Task: estimate the r2SCAN result for Ba₄Mg(CN₂)₄F₂ in P2₁/c.
Answer: magnetic moment per atom 0.00 μB/atom

Task: estimate the r²SCAN+rVV10 result for (H3O)I in R3m.
Answer: magnetic moment per atom 0.00 μB/atom

Q: What does r2SCAN give for hafnon (HfSiO₄)?
A: The magnetic moment per atom is 0.00 μB/atom.

Q: What does r2SCAN give for BaLaMgRuO6 in I-4?
A: The magnetic moment per atom is 0.00 μB/atom.

Q: What does r2SCAN give for TaNbO4 in P21?
A: The magnetic moment per atom is 0.00 μB/atom.

Q: What does r2SCAN give for Li₂GeTeO₆ in R3?
A: The magnetic moment per atom is 0.00 μB/atom.

Q: What does r²SCAN+rVV10 give for Nb₃S₂ in I4/mmm?
A: The magnetic moment per atom is 0.00 μB/atom.

Task: estimate the r2SCAN result for Ba₂NdRuO₆ in C2/m (remark: 4f moments left out).
Answer: magnetic moment per atom 0.00 μB/atom

Task: estimate the r²SCAN+U result for Gd₂NiO₄ in I4/mmm.
Answer: magnetic moment per atom 0.00 μB/atom

Task: estimate the r2SCAN result for KInSe₂ in I4/mcm.
Answer: magnetic moment per atom 0.00 μB/atom

Task: estimate the r2SCAN result for γ-Li₂BeSiO₄.
Answer: magnetic moment per atom 0.00 μB/atom

Q: What does PBEsol give for Sc₃Co₂ in C2/m?
A: The magnetic moment per atom is 0.00 μB/atom.

Q: What does r2SCAN give for BaCuSn₂ in Cmcm?
A: The magnetic moment per atom is 0.00 μB/atom.

Q: What does r2SCAN give for La₂Rh₃Ga in R3̄m?
A: The magnetic moment per atom is 0.00 μB/atom.

Q: What does rev-vdW-DF2 give for Ge₅Te₆ in R3̄m?
A: The magnetic moment per atom is 0.00 μB/atom.

Q: What does r2SCAN give for BaRhSn in Pnma?
A: The magnetic moment per atom is 0.00 μB/atom.

Q: What does HSE06+D3 give for TmAgS2 in I41md (remark: 4f moments left out)?
A: The magnetic moment per atom is 0.00 μB/atom.

Task: estimate the r²SCAN+rVV10 result for ZnPdTeO₆ in P4₂nm.
Answer: magnetic moment per atom 0.00 μB/atom

Task: estimate the r2SCAN result for TmMn4Si2 in Cmmm (remark: 4f moments left out).
Answer: magnetic moment per atom 0.00 μB/atom

Q: What does r2SCAN give for Y₂CSe in R3̄m?
A: The magnetic moment per atom is 0.00 μB/atom.

Q: What does PBEsol give for Nb₂Cr₂C₃ in P4/mmm?
A: The magnetic moment per atom is 0.00 μB/atom.

Q: What does r2SCAN give for MgRh₈Sn₂ in Immm?
A: The magnetic moment per atom is 0.00 μB/atom.

Task: estimate the r2SCAN result for Ca₃FeO₆ in R3̄.
Answer: magnetic moment per atom 0.40 μB/atom

Task: estimate the r2SCAN result for Ti3ON3 in I-43m.
Answer: magnetic moment per atom 0.00 μB/atom

Task: estimate the r2SCAN result for Th₂SiN₂ in I4/mmm (remark: the magnetic order is undecided).
Answer: magnetic moment per atom 0.00 μB/atom

Task: estimate the r²SCAN+rVV10 result for RbSbS₃ in P2₁.
Answer: magnetic moment per atom 0.00 μB/atom

Q: What does r2SCAN give for Nd₂Co₃Al₉ in Cmcm (remark: 4f moments left out)?
A: The magnetic moment per atom is 0.00 μB/atom.

Task: estimate the r2SCAN result for FeSiB in Cmcm.
Answer: magnetic moment per atom 0.83 μB/atom

Task: estimate the r²SCAN+rVV10 result for ordered Mg₀.₂₅Cd₀.₇₅S in P4̄3m.
Answer: magnetic moment per atom 0.00 μB/atom

Task: estimate the r²SCAN+rVV10 result for Na₂PtTe₂ in Cmc2₁.
Answer: magnetic moment per atom 0.00 μB/atom

Task: estimate the r2SCAN result for LiBeSb in P63mc.
Answer: magnetic moment per atom 0.00 μB/atom

Q: What does HSE06 give for rock salt CaO in Fm3̄m?
A: The magnetic moment per atom is 0.00 μB/atom.